Simulation summary

ZrTe3 in P21/m, r2SCAN structure, axes b < a < c by PBEsol (remark: without dispersion, so weakly bound layers or chains may lie too far apart) => resistivity × mean free path (constant MFP, based on direction-averaged conductivity) 35.0 ×10⁻¹⁶ Ω m²
Ru2Si in Pnma, interstitial C by PBEsol (remark: not checked against measurements) => defect formation energy relative to the lowest-energy C site at the Ru-rich limit where a native defect becomes spontaneous 0.00 eV, defect formation energy relative to the lowest-energy C site at the Si-rich limit where a native defect becomes spontaneous 0.00 eV, E_f − E_f,min for C sites at mid-range chemical potentials 0.00 eV
monoclinic HfO2 in P21/c, Y on Hf's site, net spin 2 μB at charge +1 and 1 μB at charge 0 by DD-r2SCAN (remark: the same atoms are lower as another defect; such values missed their lab check) => vertical emission energy for radiative capture of an electron by the defect in charge state +1 4.66 eV
Rh(111) (clean surface), F atom (bonded to W, and to Rh of the surface; one of 3 alike) of intact adsorbed WF6, coverage 1.01 per nm² by PBEsol ΔSCF on r2SCAN+rVV10 geometries (remark: not checked against measurements) => ΔEB(F 1s) relative to W-bonded F in WF₆ gas with the surface's pre-adsorption work function added -4.58 eV
monoclinic ZrO2 in P21/c, F on O's site, charge 0, spin 1/2, on the O site with 3 Zr at a mean 2.09 Å, about C1 symmetry, nucleus: Zr with 7 O at 2.07 to 2.29 Å, 3.32 Å from the atom with the most spin by r2SCAN on HSE06 geometries (remark: not checked against measurements) => CQ(⁹¹Zr) -21.7 MHz
amorphous In-Ga-Zn oxide (In:Ga:Zn = 4:2:3), Zn atom (bonded to 4 O at 1.91 to 2.00 Å) (the lower in coupling of 2 such), defect-free, quenched sample 3 by LAK on r2SCAN geometries (remark: such values missed their lab check; a learned potential made the glass; the sign means little, as η is near 1) => zinc-67 quadrupolar coupling C_Q 13.5 MHz
Si–N bond-breaking reaction between HCl and SiF₃-N(SiH₃)₂ (silicon nitride in the cluster approximation) under aqueous conditions, 3 further explicit waters, etchant at 1 mol/L, its parts already together, associative path by DLPNO-CCSD(T)/CBS//B3LYP-D4 plus ωB97M-V/SMD solvation (remark: this method missed its lab check; the change with temperature is unreliable; ωB97M-V's Si-N barriers are far below those from measured etch rates) => decadic logarithm of the Eyring–Polanyi rate per bond in s⁻¹ at 80 °C with the pre-formed etchant complex at 1 mol dm⁻³ 2.0
the gas-phase dissociative electron attachment e⁻ + MoCpH → MoH⁻ + Cp by r2SCAN-D4//ωB97X-D3(BJ) (remark: not checked against measurements; a ground state's spin is unsure) => 0 K thermochemical threshold energy 2.42 eV
isolated Ti⁰–Te⁰ atom pair, lowest electronic state found, spin-unrestricted by scalar-relativistic r2SCAN => ⟨S²⟩ at 0.6 Å 0.00, ⟨S²⟩ at 0.7 Å 0.00, ⟨S²⟩ at 0.8 Å 0.00, ⟨S²⟩ at 0.9 Å 0.00, ⟨S²⟩ at 1 Å 0.00, ⟨S²⟩ at 1.1 Å 6.03
CsCl-type LuCd in No. 221, r2SCAN structure by HSE06 => Sharvin conductance per unit area through the (001) plane 0.541 ×10¹⁵ S/m², Sharvin conductance per unit area through the (110) plane 0.628 ×10¹⁵ S/m², Sharvin conductance per unit area through the (111) plane 0.659 ×10¹⁵ S/m²
adsorbed C atoms on the Ru/Si-terminated RuSi(110) facet, CsCl prototype, 0.97 nm² cell by rev-vdW-DF2 (remark: not checked against measurements; the surface itself rearranges) => E_form per adsorbate (mean, 5.1 nm⁻², reference states CH₄(g), H₂(g)) 2.52 eV, E_form per adsorbate (mean, 13.4 nm⁻², reference states CH₄(g), H₂(g)) 2.65 eV
m-phase HfO₂ (P21/c) containing yttrium at 6.25% and niobium at 6.25% of all cations, clamped to the polar phase's (001) plane at 0% biaxial strain, in its own lowest orientation, one quasi-random Hf28Y2Nb2O64 cell by HSE06 on r2SCAN+rVV10 geometries (remark: not checked against measurements) => calculated Eg (counting any defect levels) 4.66 eV